Calculated properties

Q: What does WC give for Ba3SrSn2S8 (C2) (remark: doubtful: it includes the strain energy of another functional's geometry)?
A: The energy of mixing from Sr2SnS4 and Ba2SnS4 in the Ama2 structure is -1.615 meV/atom.